First-principles data

Calculations on Mg4PbS3Se2 (space group No. 12) with r2SCAN yield a crystal density of 4.474 g/cm³, an average nearest-neighbor distance of 2.650 angstrom, a cell parameter a of 12.87 angstrom, a b-axis lattice constant of 3.833 angstrom, a lattice parameter c of 9.616 angstrom and a ∠(a, c) of the conventional cell of 119.1 degrees.